Calculated properties

B1 CTi, Mo_Ti, 1 in every 16 substituted / r²SCAN / density of states within about 0.4 eV of the Fermi level 0.205 states/eV per atom
Mg₂Sc (P6₃/mmc), Al_Mg, 6.25% Al substitution / r²SCAN / density of states within about 0.4 eV of the Fermi level 0.945 states/eV per atom